Crystal	Symmetry	System	Functional	Remark	Result
Cs2HgTe	Fm-3m	-	rMS-RPBEl	-	formation energy -0.8 eV per atom
HgGa4P4Te	R3m	-3.6% biaxial strain in the (0001) plane, other dimensions held	PET-OMat-S (machine-learned potential)	without LO-TO splitting	highest zone-center phonon 385 cm⁻¹